First-principles data

- gas-phase reaction VCl3(NHtBu) → VCl3 + NHtBu: PBE0-D3(BJ) interatomic distance from vanadium to the nitrogen atom of the leaving ligand in the reactant 1.783 angstrom, summed Wiberg-Mayer bond order to the departing ligand 1.28, relaxed stretching force constant of the bond being broken 406 N/m, Bader fragment charge of the leaving ligand before dissociation -0.24 e, electronic dissociation energy to frozen fragments 313 kJ mol⁻¹